Simulation summary

compound; symmetry; case; method; result
TiScAl2O6; R3; -; GGA-PBEsol; "N(E) within ~0.2 eV of EF 0.513 states/eV per atom; spin polarisation near the Fermi level 99.99 %; maximum site-projected spin moment 0.639 μB"
ordered Mg0.5Cd0.5Se; P3m1; with the lattice vectors of MgCdS2; DFT-LDA; frequency of the lowest Γ-point optical mode (negative values denote imaginary frequencies) -25.29 cm⁻¹